Crystal	Space group	System	Theory	Remark	Result
gallium arsenide (110) [F-43m] on a ruthenium diantimonide (010) [Pnnm] substrate, fit 2	-	-	r2SCAN+rVV10 with HSE06 band edges	-	ΔE_v (film relative to the substrate) 0.243 eV; ΔE_c (film relative to the substrate) 1.03 eV
SrMg2Bi2(10-11) [P-3m1] covered by potassium bromide (100) [Fm-3m]	-	-	r2SCAN+rVV10	-	ideal work of separation 0.409 J/m²; minimum distance across the interface d_min 2.77 Å; interface dipole (ID) -1.45 eV
Mg4Nb2O9(0001) [P-3c1] on an indium monoselenide (0001) [P63/mmc] substrate	-	-	r2SCAN+rVV10 with HSE06 band edges	-	ΔE_v (film relative to the substrate) -1.46 eV; ΔE_c (film relative to the substrate) 2.66 eV
zinc antimonate (101) [P42/mnm] covered by Ti5Se4(100) [I4/m]	-	-	r2SCAN+rVV10	this method failed a lab check: work of separation	ideal work of separation 2.58 J/m²
Hf6BSb2	P-62m, No. 189	partner: Mg(0001)	r2SCAN+rVV10	-	work of adhesion to Mg(0001) (r2SCAN+rVV10) 2.06 J/m²; ratio of work of adhesion to work of cohesion for the interface with Mg(0001) (DFT, r2SCAN+rVV10) 1.46
P42/mnm ZnF2(110) on Fd-3m Ge(110), fit 2	-	-	r2SCAN+rVV10	-	ideal work of separation 1.09 J/m²; minimum distance across the interface d_min 1.92 Å; interface dipole (ID) 0.794 eV
silica(001) [P43212] covered by lanthanum aluminate (01-12) [R-3c]	-	-	r2SCAN+rVV10	-	minimum distance across the interface d_min 1.57 Å
Fm-3m NaH(100) on I4/mmm Sr4P2O(001)	-	-	r2SCAN+rVV10	-	ideal work of separation 0.367 J/m²; minimum distance across the interface d_min 2.64 Å; interface dipole (ID) -0.619 eV
interface of lead metastannate with Ba0.5Pb0.5Hf0.75Ti0.25O3 on Ba0.5Pb0.5Hf0.75Ti0.25O3(001)	-	-	a dielectric-dependent hybrid with spin–orbit coupling	-	ΔE_v (first layer relative to the second layer) 0.0131 eV; theoretical band gap of the first layer 3.05 eV; theoretical band gap of the second layer 3.72 eV
bismuth metasilicate (100) [Cmc21] covered by cadmium fluoride (110) [Fm-3m]	-	-	r2SCAN+rVV10	-	minimum distance across the interface d_min 2.24 Å; interface dipole (ID) -1.52 eV
diplatinum silicide (101) [I4/mmm] covered by cobalt disilicide (110) [Fm-3m], fit 3	-	-	r2SCAN+rVV10	-	ideal work of separation 3.02 J/m²; minimum distance across the interface d_min 2.33 Å; junction contact potential -0.0326 eV
Fm-3m NaF(100) on Pca21 ZrO2(100)	-	-	r2SCAN+rVV10	-	ideal work of separation 0.813 J/m²; minimum distance across the interface d_min 2.17 Å; interface dipole (ID) -2.73 eV
aluminum(111) [Fm-3m]/magnesium chloride (0001) [P-3m1] stack	-	-	r2SCAN+rVV10 with HSE06 band edges	this method failed a lab check: a barrier's change between two metals on one substrate	φ_Bn 1.89 eV; φ_Bp 5.12 eV
Fm-3m MgO(100) on R-3m B6As(10-11)	-	-	r2SCAN+rVV10 with HSE06 band edges	-	ΔE_v (film relative to the substrate) 0.575 eV; ΔE_c (film relative to the substrate) 3.88 eV
tin diselenide monolayer in contact with niobium disulfide	-	-	r2SCAN+rVV10 with HSE06 band edges	this method failed a lab check: a barrier's change between two contacts, against spectra	φ_Bn 0.992 eV; φ_Bp 0.443 eV
Ge/Zn0.25Cd0.25Mg0.5S on GaAs(110)	-	-	HSE06 with spin–orbit coupling	-	ΔE_v (first layer relative to the second layer) 2.52 eV; theoretical band gap of the first layer 0.711 eV; theoretical band gap of the second layer 3.41 eV
Fm-3m Ni(100) on Fm-3m HgF2(100)	-	-	r2SCAN+rVV10	this method failed a lab check: work of separation	ideal work of separation 2.97 J/m²
film of a-LaO1.09N0.27 on gallium nitride	-	-	r2SCAN meta-GGA	a learned potential made the glass	density of the insulating layer 5.85 g/cc; optical dielectric constant of the insulator 4.74
cuprous oxide (110) [Pn-3m] on a lanthanum hafnate (110) [Fd-3m] substrate	-	-	r2SCAN+rVV10 with HSE06 band edges	-	ΔE_v (film relative to the substrate) 2.84 eV; ΔE_c (film relative to the substrate) -1.11 eV
zinc selenide (110) [F-43m] covered by lithium zinc phosphide (110) [F-43m]	-	-	r2SCAN+rVV10	-	ideal work of separation 1.30 J/m²; minimum distance across the interface d_min 2.37 Å; interface dipole (ID) -0.811 eV
calcium fluoride (111) [Fm-3m] on a cadmium chloride (0001) [R-3m] substrate	-	-	r2SCAN+rVV10 with HSE06 band edges	-	ΔE_v (film relative to the substrate) -0.669 eV; ΔE_c (film relative to the substrate) 3.96 eV
molybdenum(110) on niobium pentoxide (110) (B-type pentoxide type)	-	-	r2SCAN+rVV10	-	interface distance d_int 1.38 Å
erbium monosilicide on silicon(100)	-	-	r2SCAN meta-GGA	-	interfacial energy 1.04 J/m²
Hf2WC3	P63/mmc, No. 194	-	r2SCAN meta-GGA	-	mass per unit volume 13.78 g/cc; decomposition energy ΔE_d (compound minus competing phases) 13 meV/atom; cohesive energy 8.03 eV per atom; total DOS at the Fermi energy 0.02 per eV per atom